First-principles data

tetragonal Rh2CuZn (P4/mmm); r²SCAN; energy of formation -0.15 eV/atom
hexagonal AgTa3S6 (P6_3/mcm); r²SCAN; energy of formation -1.09 eV/atom
monoclinic CsCuTiSe3 (P2_1/m); r²SCAN+rVV10; energy of formation -1.17 eV/atom
cubic Mo3NiPtN (P2_13); r²SCAN; energy of formation -0.39 eV/atom
cubic Ba2PbPuO6 (Fm-3m); r²SCAN; energy of formation -2.61 eV/atom
SrAu4Zn6 (P-6m2); r²SCAN; energy of formation -0.38 eV/atom
tetragonal LaPd2PtSi (I4mm); r²SCAN; energy of formation -1.02 eV/atom
Cs2NaCeBr6 (Fm-3m); r²SCAN+U; energy of formation -2.12 eV/atom
cubic Ba4ScNb3O12 (Im-3m); r²SCAN; energy of formation -3.26 eV/atom
orthorhombic La2Pt3Al5 (Cmc2_1); r²SCAN; energy of formation -1.01 eV/atom
hexagonal Ni2TaGa (P6_3/mmc); r²SCAN; energy of formation -0.41 eV/atom
orthorhombic Fe2CoRh6 (Fmmm); r²SCAN; energy of formation -0.04 eV/atom
monoclinic CsRbCuBr4 (P2_1/m); r²SCAN+rVV10; energy of formation -1.34 eV/atom
tetragonal Ca2Zn4In3Al (P-4m2); r²SCAN; energy of formation -0.30 eV/atom
orthorhombic YAuSe2 (Ima2); r²SCAN; energy of formation -1.32 eV/atom
YAlSe3 (Pm); r²SCAN+rVV10; energy of formation -1.57 eV/atom